According to DFT (PBE), Li₂PdO₂ in C2/m, no. 12 has a computed energy gap of 0.00 eV.

According to HSE06 hybrid DFT, a sheet of WMoSe4 has a computed energy gap of 2.17 eV.

At the r2SCAN+rVV10 level, an isolated sheet of ordered SnS₁.₅Se₀.₅ shows a computed energy gap of 1.45 eV.

According to DFT (PBEsol), ordered Cd₀.₅Zn₀.₅P₂ in F222, no. 22 has a computed energy gap of 0.71 eV.

At the PBE0 level, hexagonal indium(III) nitride shows a computed energy gap of 1.42 eV. In experiments on it, the band gap is 0.7 eV (approximate).

According to PW91, Al₂TaNbO₈ in Cm, no. 8 has a computed energy gap of 3.59 eV.

At the r2SCAN meta-GGA level, bixbyite Al2O3 in Ia-3 shows a computed energy gap of 6.02 eV. As measured, Al2O3 (phase not stated) has a band gap of 8.85 eV (perpendicular orientation).

According to DFT-LDA, 1T-germanium(IV) sulfide has a computed energy gap of 0.44 eV. Experiment gives GeS2 (amorphous, glass) an optical gap of 3.2 eV (approximate).

According to HSEsol, hafnium orthosilicate in Cmmm, no. 65 has a computed energy gap of 3.46 eV. When HfSiO4 (amorphous) is measured, the band gap is 6.0 eV.

At the RPBE level, LiAu₃ in Pm3̄m, no. 221 (lattice parameters set to NiAu₃ values) shows a computed energy gap of 0.00 eV.

At the MS2 level, HfC in P63mc shows a computed energy gap of 0.00 eV.

According to HSE06@PBE, Na2ClI in R-3m has a computed energy gap of 4.22 eV.